[SCAN0] Ge2N2O (Imm2), +1.6% biaxial strain in the (001) plane, other dimensions held: calculated minimum direct band gap = 5.120 eV
[r²SCAN] B₂Al₃As₅ (I-4m2): mass per unit volume = 4.176 g/cm^3, average nearest-neighbour interatomic distance = 2.291 Å, a-axis length = 3.728 Å, c lattice constant = 27.31 Å, ⟨dNN⟩ (B site, 4-fold coordination) = 2.184 Å
[DFT-LDA] LaCdAsO (P4/nmm) (remark: without LO-TO splitting): ω_max(Γ) = 410 cm⁻¹
[GGA-PBEsol] Ag2SnGeCl6 (R3) (remark: doubtful: two programs disagree under PBEsol): directionally averaged hole effective mass (harmonic mean) = 1.442 m₀
[PET-OMAD-S (machine-learned potential)] Rb2InBiI6 (R3): volume = 46.4 Å3/atom
[MS0] InAl₂P₃ (Immm): volume = 17.6 Å3/atom
[MS-PBEl] Ta3Ir5 (Amm2): calculated band gap = 0.00 eV
[HSE] NbTiSi (I4/mmm): wavenumber of the lowest-lying optical phonon at the Brillouin zone centre (negative if imaginary) = 136.7 cm⁻¹
[r²SCAN] BaMgIn₃ (I-4m2): mass per unit volume = 5.694 g/cm^3, average nearest-neighbour interatomic distance = 3.078 Å, a-axis length = 4.839 Å, c lattice constant = 12.61 Å, mean radius of the first coordination shell around the indium site = 2.952 Å
[PET-MAD-S 1.6+D3(BJ) (machine-learned potential)] Cr₂S₃Se (P3m1), at 2 GPa: wavenumber of the lowest-lying optical phonon at the Brillouin zone centre (negative if imaginary) = 27.41 cm⁻¹
[r²SCAN] B1 InSe, +2% uniaxial strain along [001]: D(E) averaged from about 0.2 eV below to about 0.2 eV above EF = 0.442 states/eV per atom, ⟨vF⟩ = 8.959 10⁵ m/s, strain energy = 0.363 meV per atom, uniaxial stress σ (positive in tension) = 0.348 GPa
[GGA-PBEsol] CuNi₂Co₃ (P4/mmm): volume = 10.6 Å3/atom
[TM] ZnS (P6₃mc): calculated band gap = 2.19 eV [experiment: ZnS (β, zincblende, F-43m): band gap 3.84 eV]
[PET-OMat-S (machine-learned potential)] Rb2TaF4 (Fmmm): volume = 19.8 Å3/atom
[GAM] MgPdCuGe (F-43m): B0 = 86 GPa
[DFT-LDA] SrCuTeF (P4/nmm), +2.4% uniaxial strain along [100]: strain energy = 2.922 meV per atom, uniaxial stress σ (positive in tension) = 2.136 GPa